First-principles data

Ag5NS4Cl2 in Amm2 by DFT (r2SCAN) -> mean electron mass 0.32 electron masses
monoclinic PtZrS₂Se₂ in No. 10 by PBE+D3(BJ) (remark: doubtful) -> mean electron mass 0.47 electron masses
tetragonal K₃SbNb₂O₉ in No. 123 by DFT (PBE) -> mean electron mass 0.31 electron masses
Cs2RbTaO8 in I-42m by PW91 -> mean electron mass 1.29 electron masses